DFT results

Al(CH3CH(CH3)O)(CH3)2* → Al(CH3)2* + CH3CH(CH3)O* on the Al-terminated Al3Ti(110) surface
functional: harmonic transition-state theory on optB88-vdW//rev-vdW-DF2
remark: the same calculation in rev-vdW-DF2 missed its lab check on barriers; only an estimate, as no saddle converged; a reactant or product has no intact minimum
log10(k_rev/s⁻¹) at 300 °C, per site at unit coverages: 10.5

*AlH(CH3)I → *Al(CH3)I + *H on theta-CuAl2(001) (Al-terminated)
functional: RPBE//rev-vdW-DF2
barrier height from the adsorbed reactant to the transition state: 0.49 eV
transition-state energy referenced to the vapour-phase reactant: -0.76 eV

loss of one H atom from adsorbed H2O to the Ni(111) surface, leaving OH* and H*
functional: optB88-vdW//rev-vdW-DF2
remark: not checked against measurements
reaction energy relative to isolated adsorbed species, without coadsorbate interactions: -0.45 eV

rutile TiO2 with 2 Al for Ti and 1 O vacancy in 16 formula units, lowest arrangement found, (101) film at +1% biaxial strain, space group P1, the ideal rutile cell's axes
functional: DFT-PBEsol
remark: the same calculation in r2SCAN+rVV10 missed its lab check; the rutile cell can't hold a distortion that may lower it; for one orientation of the dopants; the cell is polar, so this may be a frozen ferroelectric's response; r2SCAN+rVV10 missed a lab check of how strain shifts anatase's soft mode; undoped rutile TiO2 comes out much too soft
frequency of the soft mode polarized along a: 72 1/cm
soft-mode frequency ωs in the b direction: 72 1/cm
soft-mode wavenumber along c: 72 1/cm
soft-mode fraction of the ionic dielectric constant along a: 0.43
proportion of the ionic dielectric response along b arising from the soft phonon: 0.46
soft-mode share of the c-axis lattice permittivity: 0.19

low-density a-InGaZnO4 model with ρ = 5.24 g·cm⁻³, O atom (bonded to 1 In and 2 Ga; 2.73 Å from the defect) at interstitial H (charge -1; as a hydroxyl; nearest metals In at 2.6 Å, Zn at 2.6 Å, Ga at 3.0 Å, Ga at 3.0 Å and Ga at 3.1 Å)
functional: DFT (r2SCAN)
remark: not checked against measurements; a learned potential made the glass; metals trap two of the electrons, and in HSE06 such forms are almost never as stable as charge +1; without the cell's charged background, about 0.2 eV higher per unit of positive charge; with the core hole its sign may differ
O 1s XPS binding energy shift (initial-state approximation) referenced to the mean of all O sites in the defect-free film: -0.08 eV
O 1s binding energy shift in the initial-state approximation, relative to the same atom without the defect: -0.05 eV

amorphous Si44O66 (SiOₓ, x = 1.5), reaction Si-O + HF → Si-F + H-O of one molecule with one Si-O bond, one typical site, bond length 1.63 Å, attacked Si bound to 3 O and 1 Si, leaving O bound to 2 Si with a bond angle of 146°
functional: PBE0-D3(BJ) on r²SCAN+rVV10 geometries
remark: not checked against measurements; the glass is a bond-switching model
E(pre-reaction complex) − E(empty glass) − E(free molecule): -0.33 eV

CH3F* → CH3* + F* on N/Ti-terminated TiN(100)
functional: optB88-vdW//rev-vdW-DF2
remark: not checked against measurements
reaction energy relative to isolated adsorbed species, without coadsorbate interactions: -1.85 eV

a free-standing (-111) film of 6 cation layers cut from monoclinic (P21/c) HfO2, bare, doped with 1 La for Hf and 1 interstitial H per 44 Å² cell, dopants in the middle layers
functional: PBEsol on r²SCAN+rVV10 geometries
remark: not checked against measurements
dopant solution energy (H2O and hexagonal La2O3 consumed, monoclinic HfO2 formed): 0.896 eV per La
absolute change on doping in the vacuum-level difference between the two faces: 0.58 eV